First-principles data

formula  symmetry  case  functional  remark  surface formation energy [J/m2]
GeTe4  I-42d  (312) surface  r2SCAN+rVV10  may be polar  0.3
NbW3  Pm-3n  (110) surface  r²SCAN  -  3.0
Na2SnGeI3Br3  R3  (01-15) facet  r2SCAN+rVV10  -  0.2
SiBAs  Imm2  (130) surface  r²SCAN  -  1.4